| Formula | Space group | Functional | Hole effective mass along the b axis [m₀] | m_h* along a [m₀] | c-axis hole mass m_h,c [m₀] |
|---|---|---|---|---|---|
| AgAlSSe | I212121 | DFT (r2SCAN) | 1.2 | 1.4 | 2.0 |